Computed values

[PBEsol] amorphous Co50Ti50, melt-quenched, begun with parallel moments (remark: a learned potential made the glass): representative Co-to-nearest-Co distance = 2.43 Å, typical interatomic distance from cobalt to the closest titanium = 2.34 Å, representative Ti-to-nearest-Ti distance = 2.76 Å